DFT-r2SCAN predicts that Cu₂Na₂Se₄Zr (space group C2/m) has a mean radius of the first coordination shell around the selenium site of 2.707 Å.
r2SCAN+D3(BJ) predicts that ordered Hf₀.₅Ti₀.₅Se₃ (space group Pm) has a mean radius of the first coordination shell around the selenium site of 2.612 Å.
rVV10 gives BiSb₃Se₆ (space group Pm) a mean radius of the first coordination shell around the selenium site of 2.974 Å.